First-principles data

We ran PBEsol on antifluorite beryllium carbide ((001)-plane biaxial strain: +1.6%) and found that its longitudinal acoustic velocity (polycrystalline average) is 14.10 km s⁻¹, its aggregate shear-wave velocity V_S is 9.565 km s⁻¹ and its θ_D from elastic constants is 1633 K.